Computed values

According to rev-vdW-DF2, the reaction chd* → cyclo[CH2CHCHCHCHCH]* + H* on Ru/Si-terminated CsCl-type RuSi(110) (chd: 1,3-cyclohexadiene) has a transition-state C–H bond length for the bond being broken of 1.65 angstrom, an absolute value of the transition-state imaginary frequency, frozen slab of 847 cm-1, a net Bader charge on the adsorbate in the activated complex of -0.26 e and a ZPE correction to the forward barrier of -0.22 eV.
At the LAK on r2SCAN geometries level, an In atom (neighbours O at 2.12, 2.13, 2.27 and 2.34 Å; H at 1.69 Å; nearest metal In at 3.23 Å; 1.69 Å from the defect) at interstitial H (charge -1; as H on metal; nearest metals In at 1.7 Å, Ga at 2.3 Å, In at 3.0 Å, Ga at 3.2 Å and Ga at 3.2 Å) in amorphous In-Ga oxide (In:Ga = 3:1) (remark: such values missed their lab check, which had only other elements; a learned potential made the glass; the structure isn't a minimum in HSE06; usually not the lowest form at this charge; includes a lasting rearrangement of the glass) shows a C_Q(¹¹⁵In) of -526 MHz and an EFG asymmetry parameter η of 0.35.
According to ωB97M-V//ωB97X-D3(BJ), the gas-phase dissociative ionization e⁻ + BCl2(NHtBu) → BCl2⁺ + NHtBu + 2 e⁻ (remark: not checked against measurements) has a reaction threshold energy from thermochemistry at 0 K of 12.85 eV.
According to PBEsol ΔSCF on r2SCAN+rVV10 geometries, an O atom (bonded to H and C; accepting an H bond from O, donating an H bond to O) of intact adsorbed tBuCOOH on amorphous Al2O3 with 7.2 OH per nm² (coverage 0.90 per nm²) (remark: not checked against measurements; one small patch, and a learned potential made the glass; the surface is metastable, as it has a lower form) has a core-level O 1s binding-energy shift (relative to O bonded to H and C in gaseous tBuCOOH) of -0.77 eV.
At the r²SCAN level, P42/nmc tetragonal ZrO2, Ga on 12.5% of cation sites, compensating O vacancies on 3.12% of O sites (-2% biaxial strain relative to the polar phase's (111) plane, lowest-energy orientation for this phase, one Zr28Ga4O62 SQS cell) (remark: the same calculation in r2SCAN+rVV10 missed its lab check; the tetragonal cell is distorted, and is tetragonal only on average) shows a mean static dielectric constant at fixed strain of 27.4, a clamped static out-of-plane κ for a fourfold axis about 55° to the film normal of 26.2, a smallest principal value of εr^S (static) of 23.4, an intermediate principal static κ at fixed strain of 27.3 and a largest principal static dielectric constant at fixed strain of 31.4.
According to rev-vdW-DF2 on r2SCAN+rVV10 geometries, one W atom on free-standing pristine graphene, at 4% biaxial tension (remark: the same calculation in r2SCAN+rVV10 missed its lab check) has a depth of the deepest binding site below the free-atom energy (positive if bound) of 0.95 eV and an ETS − E_free atom for penetration through the sheet of 2.24 eV.
According to PBE0-D3(BJ)//ωB97X-D3(BJ), the gas-phase dissociation TiMeF → TiMe + F (remark: not checked against measurements) has a ΔE_diss(0 K) of 6.23 eV.
According to HSE06 ΔSCF on r2SCAN+rVV10 geometries, a clean β-Si3N4(10-10) slab (remark: its lab check passed, but had no case like this) has a silicon 2p3/2 ionisation energy (interior line, approx. 2 Å below the surface, relative to vacuum, calibrated against a single measured line) of 107.44 eV and a nitrogen 1s ionisation energy (interior line, approx. 2 Å below the surface, relative to vacuum, calibrated against a single measured line) of 403.59 eV.
According to ωB97M-V//r2SCAN+rVV10, atomic F adsorbed on AlN(0001), with OH on three in four of the top Al atoms and H2O on the rest (coverage 1.00 per nm²) (remark: not checked against measurements; the slab has an unscreened polarization field; the surface is metastable, as it has a lower form; a bond of the surface opens) has an E_ads (negative for stable adsorption) of -1.76 eV and an adsorption energy referenced to half a gas-phase F2 molecule of -0.94 eV.
At the r2SCAN+rVV10 level, O2 on α-cristobalite SiO2 (101) with 4.9 CH3 groups bonded to Si per square nanometre (non-dissociative adsorption, θ = 0.61 nm⁻²) (remark: not checked against measurements; at best metastable, as a reacted form is lower in r2SCAN+rVV10) shows an E_ads (negative for stable adsorption) of -0.13 eV.
According to RPBE//rev-vdW-DF2, the cyclo-CCHCHCHCHCH adsorption structure on TiN(100) with N/Ti surface termination (remark: the same calculation in rev-vdW-DF2 missed its lab check) has an E_f (vs. CH4(g), H2(g)) of 7.82 eV.
At the PBE0-D3(BJ) level, gaseous SiF4(SMe2) shows a Si-F internuclear separation (center-ligand) of 1.563 angstrom, a Si-S internuclear separation (center-ligand) of 3.284 angstrom, an intrinsic atomic orbital charge on the central Si of 2.12 e and a q(Si) of the central atom from Bader analysis of 3.34 e.
According to transition-state theory on rev-vdW-DF2//r2SCAN+rVV10 (no better than guessing on published processes), the initial uptake of tetrakis(dimethylamido)hafnium after the inhibitor (dimethylamino)trimethylsilane (100 Pa; a layer with a one-molecule gap in each cell wherever it stays, which leaves SiOCH with none) on W(110) (bare) versus SiOCH, represented by methylated amorphous SiO2 with 2.8 Si–CH3 and 1.4 OH per nm² (precursor partial pressure 10 Pa) (remark: this method missed its lab check on sticking probabilities; first steps on ideal surfaces, not a film's selectivity; one patch of a glass that a learned potential made; the slab may have a lower form; this approach missed its lab check on selectivity; uptake on SiOCH may be too high; uptake on W(110) may be too high) has a log10(R_W(110)/R_SiOCH) for uptake at 150 °C of 0.0, a log10(R_W(110)/R_SiOCH) for uptake at 250 °C of 0.0 and a log10(R_W(110)/R_SiOCH) for uptake at 350 °C of 0.0.
According to rev-vdW-DF2, an antiparallel HfSe2 homobilayer with the stacking sequence AbC AcB (ε_biaxial = +2%, registry given bottom first, anions in caps) (remark: not checked against measurements) has a ΔV (top vacuum − bottom vacuum) of 64.3 mV, an interlayer shear mode frequency in the rigid-layer approximation of 11.7 cm-1, a LB mode frequency (rigid-layer approximation) of 26.7 cm-1 and a difference in mean electrostatic potential at the atomic sites (upper layer minus lower) of 53.7 mV.
At the BEEF-vdW on rescaled rev-vdW-DF2 geometries level, F substituting for one Rh atom at a depth of 4.0 Å in Rh(110) (remark: the same calculation in rev-vdW-DF2 missed its lab check on pure metals) shows a substitution energy of F for Rh (F referenced to gas-phase HF minus ½ H2, Rh to solid Rh) of 3.41 eV and a segregation energy relative to the equivalent site 5.2 Å below the surface (negative if this site is favored) of 0.02 eV.
At the r²SCAN level, an O atom (bonded to 1 In, 1 Ga and 1 Zn; 2.80 Å from the defect) at an O vacancy holding two H (charge +2; as one H on metal and a hydroxyl; the missing O was bonded to 2 In, 1 Ga and 1 Zn; nearest metals Ga at 1.7 Å, In at 2.2 Å, Zn at 2.6 Å, In at 2.7 Å and Ga at 3.7 Å) in amorphous In-Ga-Zn oxide (In:Ga:Zn = 1:3:2) (remark: such values missed their lab check; a learned potential made the glass) shows an oxygen-17 quadrupolar coupling C_Q of 5.47 MHz and an EFG asymmetry parameter η of 0.52.